[MACE-MPA-0 (machine-learned potential)] Pb₃Sn₅Ru [P-62m]: average volume per atom = 26.8 Å³/atom
[HSE06] CsLiSeO4 [F-43m]: average volume per atom = 19.4 Å³/atom